crystal; system; functional; remark; result
gaseous Cu(acac)(SMe2); name: (acetylacetonato)(dimethyl sulfide)copper; G0W0@ωB97X-D3(BJ)//ωB97X-D3(BJ); not checked against measurements; "binding energy of occupied level 19 (counted from the highest, with levels of like energy grouped) 15.4 eV; binding energy of occupied level 20 (counted from the highest, with levels of like energy grouped) 15.6 eV; binding energy of occupied level 21 (counted from the highest, with levels of like energy grouped) 16.0 eV; binding energy of occupied level 22 (counted from the highest, with levels of like energy grouped) 16.8 eV; binding energy of occupied level 23 (counted from the highest, with levels of like energy grouped) 18.6 eV; binding energy of occupied level 24 (counted from the highest, with levels of like energy grouped) 20.4 eV"
gaseous InMe(acac); name: (acetylacetonato)(methyl)indium; G0W0@ωB97X-D3(BJ)//ωB97X-D3(BJ); not checked against measurements; "binding energy of occupied level 19 (counted from the highest, with levels of like energy grouped) 19.3 eV; binding energy of occupied level 20 (counted from the highest, with levels of like energy grouped) 21.4 eV; binding energy of occupied level 21 (counted from the highest, with levels of like energy grouped) 22.7 eV; binding energy of occupied level 22 (counted from the highest, with levels of like energy grouped) 23.6 eV; binding energy of occupied level 23 (counted from the highest, with levels of like energy grouped) 23.7 eV; binding energy of occupied level 24 (counted from the highest, with levels of like energy grouped) 24.2 eV"
gaseous RhCp(CO)(N2); name: carbonyl(cyclopentadienyl)(dinitrogen)rhodium; G0W0@ωB97X-D3(BJ)//ωB97X-D3(BJ); not checked against measurements; "binding energy of occupied level 19 (counted from the highest, with levels of like energy grouped) 34.1 eV; binding energy of occupied level 20 (counted from the highest, with levels of like energy grouped) 34.5 eV"
gaseous Mo(NtBu)2(NMe2); name: bis(tert-butylimido)(dimethylamido)molybdenum; G0W0@ωB97X-D3(BJ)//ωB97X-D3(BJ); not checked against measurements; "binding energy of occupied level 19 (counted from the highest, with levels of like energy grouped) 20.0 eV; binding energy of occupied level 20 (counted from the highest, with levels of like energy grouped) 22.1 eV; binding energy of occupied level 21 (counted from the highest, with levels of like energy grouped) 22.5 eV; binding energy of occupied level 22 (counted from the highest, with levels of like energy grouped) 22.5 eV; binding energy of occupied level 23 (counted from the highest, with levels of like energy grouped) 22.7 eV; binding energy of occupied level 24 (counted from the highest, with levels of like energy grouped) 26.3 eV"
gaseous CuCp(PMe3); name: (cyclopentadienyl)(trimethylphosphine)copper; G0W0@ωB97X-D3(BJ)//ωB97X-D3(BJ); not checked against measurements; binding energy of occupied level 19 (counted from the highest, with levels of like energy grouped) 25.8 eV
gaseous GaMe(NEt2); name: (diethylamido)(methyl)gallium; G0W0@ωB97X-D3(BJ)//ωB97X-D3(BJ); not checked against measurements; "binding energy of occupied level 19 (counted from the highest, with levels of like energy grouped) 25.2 eV; binding energy of occupied level 20 (counted from the highest, with levels of like energy grouped) 25.4 eV; binding energy of occupied level 21 (counted from the highest, with levels of like energy grouped) 27.3 eV"
gaseous Sn(tBu)(NMe2)2; name: (tert-butyl)bis(dimethylamido)tin; G0W0@ωB97X-D3(BJ)//ωB97X-D3(BJ); not checked against measurements; "binding energy of occupied level 19 (counted from the highest, with levels of like energy grouped) 16.5 eV; binding energy of occupied level 20 (counted from the highest, with levels of like energy grouped) 17.9 eV; binding energy of occupied level 21 (counted from the highest, with levels of like energy grouped) 19.7 eV; binding energy of occupied level 22 (counted from the highest, with levels of like energy grouped) 20.0 eV; binding energy of occupied level 23 (counted from the highest, with levels of like energy grouped) 22.3 eV; binding energy of occupied level 24 (counted from the highest, with levels of like energy grouped) 22.6 eV"
gaseous GaCl(OEt); name: chloro(ethoxo)gallium; G0W0@ωB97X-D3(BJ)//ωB97X-D3(BJ); not checked against measurements; "binding energy of occupied level 19 (counted from the highest, with levels of like energy grouped) 27.0 eV; binding energy of occupied level 20 (counted from the highest, with levels of like energy grouped) 27.0 eV; binding energy of occupied level 21 (counted from the highest, with levels of like energy grouped) 30.7 eV"
gaseous Zn(NiPr2); name: (diisopropylamido)zinc; G0W0@ωB97X-D3(BJ)//ωB97X-D3(BJ); not checked against measurements; "binding energy of occupied level 19 (counted from the highest, with levels of like energy grouped) 18.3 eV; binding energy of occupied level 20 (counted from the highest, with levels of like energy grouped) 19.3 eV; binding energy of occupied level 21 (counted from the highest, with levels of like energy grouped) 22.2 eV; binding energy of occupied level 22 (counted from the highest, with levels of like energy grouped) 22.8 eV; binding energy of occupied level 23 (counted from the highest, with levels of like energy grouped) 24.8 eV; binding energy of occupied level 24 (counted from the highest, with levels of like energy grouped) 27.1 eV"
gaseous GaMe(Me-amd); name: (N,N'-dimethylacetamidinato)(methyl)gallium; G0W0@ωB97X-D3(BJ)//ωB97X-D3(BJ); not checked against measurements; "binding energy of occupied level 19 (counted from the highest, with levels of like energy grouped) 21.3 eV; binding energy of occupied level 20 (counted from the highest, with levels of like energy grouped) 23.1 eV; binding energy of occupied level 21 (counted from the highest, with levels of like energy grouped) 24.0 eV; binding energy of occupied level 22 (counted from the highest, with levels of like energy grouped) 24.1 eV; binding energy of occupied level 23 (counted from the highest, with levels of like energy grouped) 24.6 eV; binding energy of occupied level 24 (counted from the highest, with levels of like energy grouped) 24.7 eV"
gaseous IrCp(thf); name: (cyclopentadienyl)(tetrahydrofuran)iridium; G0W0@ωB97X-D3(BJ)//ωB97X-D3(BJ); "not checked against measurements; a ground state's spin is unsure"; "binding energy of occupied level 19 (counted from the highest, with levels of like energy grouped) 15.6 eV; binding energy of occupied level 20 (counted from the highest, with levels of like energy grouped) 15.7 eV; binding energy of occupied level 21 (counted from the highest, with levels of like energy grouped) 17.0 eV; binding energy of occupied level 22 (counted from the highest, with levels of like energy grouped) 17.4 eV; binding energy of occupied level 23 (counted from the highest, with levels of like energy grouped) 17.8 eV; binding energy of occupied level 24 (counted from the highest, with levels of like energy grouped) 17.8 eV"
gaseous Hf(NH2)2(NMe2); name: diamido(dimethylamido)hafnium; G0W0@ωB97X-D3(BJ)//ωB97X-D3(BJ); not checked against measurements; "binding energy of occupied level 19 (counted from the highest, with levels of like energy grouped) 39.2 eV; binding energy of occupied level 20 (counted from the highest, with levels of like energy grouped) 39.6 eV"
gaseous P(OMe)2; name: dimethoxophosphorus; G0W0@ωB97X-D3(BJ)//ωB97X-D3(BJ); not checked against measurements; "binding energy of occupied level 19 (counted from the highest, with levels of like energy grouped) 31.4 eV; binding energy of occupied level 20 (counted from the highest, with levels of like energy grouped) 32.3 eV"
gaseous RhCp(CO)(PMe3); name: carbonyl(cyclopentadienyl)(trimethylphosphine)rhodium; G0W0@ωB97X-D3(BJ)//ωB97X-D3(BJ); not checked against measurements; "binding energy of occupied level 19 (counted from the highest, with levels of like energy grouped) 15.6 eV; binding energy of occupied level 20 (counted from the highest, with levels of like energy grouped) 17.3 eV; binding energy of occupied level 21 (counted from the highest, with levels of like energy grouped) 17.7 eV; binding energy of occupied level 22 (counted from the highest, with levels of like energy grouped) 17.7 eV; binding energy of occupied level 23 (counted from the highest, with levels of like energy grouped) 18.2 eV; binding energy of occupied level 24 (counted from the highest, with levels of like energy grouped) 22.2 eV"
gaseous Co(MeCp)(CO)2; name: dicarbonyl(methylcyclopentadienyl)cobalt; G0W0@ωB97X-D3(BJ)//ωB97X-D3(BJ); not checked against measurements; "binding energy of occupied level 19 (counted from the highest, with levels of like energy grouped) 18.8 eV; binding energy of occupied level 20 (counted from the highest, with levels of like energy grouped) 21.7 eV; binding energy of occupied level 21 (counted from the highest, with levels of like energy grouped) 22.9 eV; binding energy of occupied level 22 (counted from the highest, with levels of like energy grouped) 24.2 eV; binding energy of occupied level 23 (counted from the highest, with levels of like energy grouped) 27.4 eV; binding energy of occupied level 24 (counted from the highest, with levels of like energy grouped) 34.3 eV"
gaseous IrFCl2; name: dichlorofluoroiridium; G0W0@ωB97X-D3(BJ)//ωB97X-D3(BJ); not checked against measurements; "binding energy of occupied level 19 (counted from the highest, with levels of like energy grouped) 16.1 eV; binding energy of occupied level 20 (counted from the highest, with levels of like energy grouped) 16.4 eV; binding energy of occupied level 21 (counted from the highest, with levels of like energy grouped) 16.9 eV; binding energy of occupied level 22 (counted from the highest, with levels of like energy grouped) 17.4 eV; binding energy of occupied level 23 (counted from the highest, with levels of like energy grouped) 25.6 eV; binding energy of occupied level 24 (counted from the highest, with levels of like energy grouped) 26.1 eV"